First-principles data

We ran r2SCAN on O on P's site next to Si on In's site in zinc-blende InP [F-43m] (charge 0, Cs symmetry, local vibrational mode: the 7th highest of 8, in a phonon gap) (remark: its lab check passed, but had no case like this) and found that its wave number within the harmonic approximation is 243 1/cm, its harmonic wavenumber after ¹⁶O → ¹⁸O isotopic substitution of the defect's oxygen is 239 1/cm and its wavenumber ν̃ in the harmonic approximation (Si-30 replacing Si-28 on the defect's Si site) is 242 1/cm.

We ran r2SCAN ΔSCF on an O atom (neighbours Ga at 1.89 Å (which has 4 O), Ga at 1.90 Å (4 O), Zn at 2.07 Å (4 O)) in a-Ga-Zn-O (cation ratio Ga:Zn = 1:2) (quenched sample no. 7, free of defects) (remark: not checked against measurements; a learned potential made the glass) and found that its EB(O 1s) − ⟨EB(O 1s, defect-free film)⟩ is 0.26 eV.

When an F atom (bonded to W; F-W 1.95 Å; one of 2 alike) of intact adsorbed WF6 on pristine GaN(10-10) (adsorbate coverage of 1.01 per nm²) is calculated with r2SCAN+rVV10 (remark: partly dissociated, with a bond stretched by over 18%), the vertical distance above the highest heavy atom of the adsorbate-free surface is 1.8 angstrom.

We ran r2SCAN on vacancy-assisted magnesium migration in Ni2Si [Pnma] (at a Ni lattice site with a paired Ni vacancy, cell axes ordered b < a < c, rich limits bounded by the pure elements or by spontaneously forming vacancies, no competing compounds included) (remark: this method missed its lab check; diffusion in real samples may be far faster) and found that its activation energy of diffusion with equilibrium vacancies, Ni-rich is 2.44 eV and its activation energy of diffusion with equilibrium vacancies, Si-rich is 1.65 eV.

When an H atom (neighbours Ga at 1.63 Å (which has 5 O), Ga at 1.65 Å (4 O); nearest O at 2.40 and 2.43 Å) at an O vacancy holding one H (charge 0; as H on metal; the missing O was bonded to 3 Ga; nearest metals Ga at 1.5 Å, Ga at 2.0 Å, Ga at 3.0 Å, Ga at 3.2 Å and Ga at 3.3 Å) in amorphous Ga2O3 is calculated with LAK on r2SCAN geometries (remark: not checked against measurements; a learned potential made the glass; this form is never the stable one in HSE06), the ¹H a_iso is 1.6 MHz, the smallest-magnitude principal value of the ¹H hyperfine tensor is 0.6 MHz, the A_mid(¹H) (hyperfine principal value of intermediate magnitude) is 0.9 MHz and the ¹H A-tensor principal value (largest by absolute value) is 3.3 MHz.

When the band of the torsion of CH3 bonded to C (2 modes per cell) at the reacting site after the step Si-H* + Mo(NtBu)2(NMe2)2 → Si-Mo(NtBu)2(NMe2)* + HNMe2 on Si(100)-(2×1) with the dangling bond of each dimer atom saturated by H (slab model with a cell area of 1.2 nm²) is calculated with PBEsol (remark: not checked against measurements; the product may have lower forms), the IIR per cell (E ⊥ surface) is 0.0 km/mol.

When La/P co-doped tetragonal HfO2 (P42/nmc) with 3.12% La and 3.12% P on the cation sites (no applied stress, one SQS realization with cell contents Hf30LaPO64) is calculated with LDA (remark: the same calculation in r2SCAN+rVV10 missed its lab check; the tetragonal cell is distorted, and is tetragonal only on average; linear only in small fields), the direction-averaged clamped-strain static permittivity is 41.8, the ε_min^S (static, smallest principal value) is 24.8, the intermediate principal static dielectric constant (strain-clamped) is 46.6 and the largest principal static relative permittivity ε^S is 54.1.

We ran r2SCAN on an unsupported (10-11) film with a thickness of 2.9 nm, made of Ti [P63/mmc] (26 atomic layers, both surfaces Ti-terminated and cleaved 0.37 Å above the next layer, T = 300 K, transport along [11-2-3]) (remark: not checked against measurements; magnetic here, unlike the bulk, perhaps spuriously; functionals differ widely on its moments) and found that its Sharvin conductance per unit width with EF shifted by -0.2 eV is 15.6 G₀/nm, its Sharvin conductance per unit width with EF shifted by -0.1 eV is 15.3 G₀/nm, its Sharvin conductance per unit width with EF shifted by +0.1 eV is 18.7 G₀/nm and its Sharvin conductance per unit width with EF shifted by +0.2 eV is 20.8 G₀/nm.